r²SCAN+rVV10 gives Zn/Ti co-substituted GaN in the layered hexagonal phase, kept flat, with cation-site fractions of 8.33% and 8.33%, respectively (0 GPa, Ga40Zn4Ti4N48 quasirandom supercell, single configuration) (remark: not checked against measurements) an energy relative to the wurtzite phase of 373.4 meV per formula unit.
r²SCAN+rVV10 predicts that the band of the in-plane vibration of H bonded to three Mo (the lower in wavenumber of 2 such; one mode per cell) at the reacting site before the step Br* + H* → HBr (earlier: HBr dissociates at a bond to H) on Mo(110) (clean) (1.1 nm² supercell) (remark: not checked against measurements) has an infrared intensity (per cell, field normal to the surface) of 0.1 km/mol.
HSE06 ΔSCF on r²SCAN+rVV10 geometries gives a surface Sn atom (bonded to 4 O and 2 F; 2.1 Å below the surface's top heavy atom; one of 6 alike) of fluorinated rutile SnO2(110), with 4.7 terminal F and 4.7 bridging F per nm² (remark: its lab check passed, but had no case like this; its calibration, in a metal, may not carry over) a core-level Sn 3d5/2 binding energy (from the vacuum level, calibrated to one measured line) of 495.59 eV.
B2GP-PLYP-D3(BJ)//ωB97X-D3(BJ) predicts that the gas-phase dissociative electron attachment e⁻ + SnCl3(NHtBu) → SnCl3⁻ + NHtBu (remark: not checked against measurements) has a thermochemical threshold energy at 0 K of -1.21 eV.
r²SCAN+rVV10 predicts that single Sr adatom on a free-standing h-BN monolayer containing a divacancy (at the transition state for crossing the sheet) has a deformation energy of the sheet of 2.85 eV.
r²SCAN+rVV10//rev-vdW-DF2 predicts that atomic H coadsorbed with a pre-existing Si adlayer (12.1 atoms nm⁻²) on Si-terminated tetragonal MoSi2(112) (1.24 nm² surface supercell) (remark: the same calculation in rev-vdW-DF2 missed its lab check on clean surfaces; the surface itself rearranges; the layer rearranges into a lower form than its reference) has a formation energy (against H2(g)) of -0.82 eV and a change in adsorption energy from the clean surface (positive if weaker) of -0.20 eV.
scalar-relativistic PBE0 gives an isolated pair of neutral Mn and Xe atoms (lowest electronic state found, relative to the separate atoms) (remark: not checked against measurements) an interaction energy (0.3 Å apart) of 8411.9 eV, an interaction energy (0.35 Å apart) of 5690.8 eV, an interaction energy (0.4 Å apart) of 3999.6 eV, an interaction energy (0.45 Å apart) of 2881.8 eV, an interaction energy (0.5 Å apart) of 2076.7 eV and an interaction energy (0.6 Å apart) of 1121.3 eV.
transition-state theory on r²SCAN-D4//PBE0-D3(BJ) gives the gas-phase reaction Mo(MeCp)(CO)2(NO) + NH3 → Mo(NH2)(CO)2(NO) + MeCpH (remark: not checked against measurements; the saddle lies below the separated products; the barrier from the reactants' complex may be much higher) a log10 of the rate per molecule in s⁻¹ under 100 Pa of the co-reactant (200 °C) of -12.2, a log10 of the rate per molecule in s⁻¹ under 100 Pa of the co-reactant (300 °C) of -9.7 and a log10 of the rate per molecule in s⁻¹ under 100 Pa of the co-reactant (400 °C) of -7.9.
r²SCAN+rVV10 gives (1-ethyl-1,4-cyclohexadiene)(ethylbenzene)ruthenium adsorbed on a full inhibitor layer of butylphosphonic acid (bound by BuPO3H2 + OH* → PC4H10O3* + H2O; 0.7 per nm²) on methylated a-SiO2 (SiOCH model) with 2.8 Si-CH3 and 1.4 OH per nm² (1.45 nm² surface unit cell) (remark: one patch of a glass that a learned potential made; the slab may have a lower form) a shortest distance from the molecule's C to an inhibitor's H of 2.48 Å, a height of the precursor's Ru above the undisturbed layer's top heavy atom of 1.8 Å and a net Bader charge of the adsorbed molecule of 0.02 e.
ωB97M-V//ωB97X-D3(BJ) predicts that gaseous Ti(SiH3)(OMe)3 (name: trimethoxo(silyl)titanium) has a Si 3p share of the orbital emptied by vertical ionization of 50 %, a Ti 3d share of the orbital emptied by vertical ionization of 26 %, a H 1s share of the orbital emptied by vertical ionization of 9 %, a Ti 4s share of the orbital emptied by vertical ionization of 7 %, a share of the orbital emptied by vertical ionization that lies outside the free atoms' occupied shells of 5 % and a root-mean-square radius of the orbital emptied by vertical ionization of 1.6 Å.
HSE gives Fe_{Al} in corundum (Al2O3) (remark: this method missed its lab check on levels) an emission width at 300 K (hole capture at charge -1) of 0.76 eV.
LAK on r²SCAN geometries gives an In atom (bonded to 5 O; to 6 O without the defect; 3.77 Å from the defect) at interstitial H (charge -1; as H on metal; nearest metals Zn at 1.6 Å, Ga at 1.8 Å, Ga at 2.7 Å, In at 3.1 Å and Ga at 3.3 Å) in amorphous InGaZnO4 (remark: such values missed their lab check, which had only other elements; a learned potential made the glass; usually not the lowest form at this charge) a quadrupole coupling C_Q of ¹¹⁵In of 162 MHz.
PBE0-D3(BJ) on r²SCAN+rVV10 geometries predicts that one Xe atom in amorphous SiOCN with 11 at.% H (Si40O40N18C10H14 model) (lowest-energy site in one cell, centered 2.91 Å from the nearest atom of the pristine glass, shortest contact Xe–H 2.91 Å) (remark: not checked against measurements; the glass is a bond-switching model) has a solution energy (from the free gas, negative if bound) of -0.45 eV.
HSE06 on r²SCAN geometries predicts that an O atom (bonded to 3 In and 1 Zn; 4.00 Å from the defect) at an O vacancy (charge +2; the missing O was bonded to 3 In; nearest metals In at 1.9 Å, In at 2.1 Å, In at 2.6 Å, Zn at 2.9 Å and Zn at 3.3 Å) in amorphous In-Zn oxide (In:Zn = 1:1) (remark: such values missed their lab check; a learned potential made the glass) has a quadrupole coupling C_Q of ¹⁷O of -2.23 MHz.
optB88-vdW//r²SCAN+rVV10 gives the reaction MoCl5 → MoCl4* + Cl* at a full inhibitor layer of butanethiol (bound by BuSH + OH* → C4H9S* + H2O; 3.0 per nm²), less one molecule per cell, on hydroxylated monoclinic ZrO2(-111), with 4.5 bridging OH per nm² (1.33 nm² cell) (remark: not checked against measurements; from a constrained structure, not a true saddle; the true top may be higher) a transition-state energy (relative to the separated reactants) of -1.17 eV, an activation barrier (from the adsorbed state) of 1.14 eV and a shift of the transition-state energy by the inhibitor (inhibited less uninhibited surface, each at its best site) of 1.56 eV.
r²SCAN+rVV10 on rev-vdW-DF2 geometries gives an ordered monolayer of the phosphonic acid C8H19O3P (R-PO(OH)2 → RPO3H* + ½ H2, R = octyl) on bare TiN(100) (3.2 molecules per nm², 2 per cell) (remark: not checked against measurements) a reaction energy per molecule (from the uncoated surface and the gas, negative if favourable) of -3.91 eV and a work function of the uncoated surface of 2.79 eV.
r²SCAN with HSE06 band edges predicts that C_{Ti} in rutile O2Ti (remark: the host's gap is unsure; the carriers probably lie mostly on the host's atoms) has a transition level above valence band (+4/0) of 0.68 eV and a transition level below conduction band (+4/0) of 2.70 eV.
ωB97M-V//ωB97X-D3(BJ) predicts that the gas-phase dissociation isoprene⁺ → CH2CHC(CH2)2 + H⁺ (parent molecule: 2-methyl-1,3-butadiene) (remark: not checked against measurements) has a dissociation energy at 0 K of 8.72 eV.
r²SCAN ΔSCF on r²SCAN+rVV10 geometries predicts that a surface Ru atom (bonded to 6 Al and 4 Ru, and to C and Al of the adsorbate; 0.2 Å above the adsorbate-free surface's top heavy atom) beside reacted AlHMe2 (split into C2H6Al (on Ru) and H (on Ru)) on bare RuAl(110) (coverage 1.00 per nm²) (remark: its lab check passed, but had no case like this; its calibration, in a metal, may not carry over; other products may be lower) has a core-level Ru 3d5/2 binding energy (from the Fermi level, calibrated to one measured line) of 278.95 eV.
r²SCAN ΔSCF on r²SCAN+rVV10 geometries gives a Hf atom (bonded to 4 Cl, and to P of the surface) of intact adsorbed HfCl4 on pristine InP (110) facet (adsorbed at an areal density of 0.68/nm²) (remark: not checked against measurements; less sure for a transition metal in a compound) an initial-state part of the Hf 4f7/2 shift (relative to Hf bonded to 4 Cl in gaseous HfCl4) of -0.29 eV.
transition-state theory on rev-vdW-DF2//r²SCAN+rVV10 gives the etch step (*Ge)2(*GeH)SiH + H2O(g) → (*Ge)(*GeH)SiH(OH) + *GeH (H2O breaking the Si-Ge back bond) on Si0.5Ge0.5(100)-2×1 with one H saturating the dangling bond of each dimer atom (Si center, neighbors before reaction H (1.49 Å), Ge (2.38 Å), Ge (2.39 Å) and Ge (2.45 Å), scission of the 2.39 Å bond, 1.22 nm² cell) (remark: r2SCAN+rVV10 missed its lab check on barriers; one random arrangement of the alloy) a log10 of the rate of crossing the barrier in s⁻¹ (from the gas at 1 Torr, per free site, 25 °C) of -16.1, a log10 of the rate of crossing the barrier in s⁻¹ (from the gas at 1 Torr, per free site, 250 °C) of -8.3, a log10 of the rate of crossing the barrier in s⁻¹ (from the gas at 1 Torr, per free site, 600 °C) of -4.0, a log10 of the rate constant of crossing the barrier in s⁻¹ (from the adsorbed state, 25 °C) of -10.5 and a log10 of the rate constant of crossing the barrier in s⁻¹ (from the adsorbed state, 250 °C) of -1.6.
r²SCAN+rVV10 predicts that a thin-film Al0.67Sc0.33N(0001) capacitor (wurtzite phase, RuO2-terminated SrRuO3(001) electrodes, short-circuited) (8 cation planes thick, ordered alloy with zigzag chains of the rarer cation, cubic perovskite SrRuO3 strained to fit the film, single domain) (remark: the same calculation in HSE06 missed its lab check; the electrode is strained by up to 6.2%; an electrode reconstructed; an interface reacted; a band edge is near the Fermi level in r2SCAN+rVV10, so carriers may spill into the film) has an electron barrier (interface that the polarization points away from) of 2.77 eV, an electron barrier (interface that the polarization points toward) of 1.43 eV, a hole barrier (interface that the polarization points away from) of 0.06 eV and a hole barrier (interface that the polarization points toward) of 1.40 eV.
HSE06 (relaxed in HSE06) + transition-state theory with r²SCAN prefactors gives H_i defect in amorphous In-Zn oxide, cation ratio In:Zn = 5:1 (sample-averaged value) (remark: a learned potential made the glass; the activation energy is too high, to judge by measurements) an activation energy of the defect's diffusivity (charge +1, 100 to 400 °C) of 1.17 eV.
ωB97M-V//ωB97X-D3(BJ) gives the gas-phase dissociative electron attachment e⁻ + nBuSH → nPr⁻ + CH2SH (parent molecule: 1-butanethiol) (remark: not checked against measurements) a thermochemical threshold energy at 0 K of 3.56 eV.